Calculated properties

Within PET-OMAD-S (machine-learned potential), rock-salt HgS (Fm-3m) (remark: doubtful: it includes the strain energy of another functional's geometry) is found to have a total energy with respect to the P3221 structure of 113.7 meV/atom.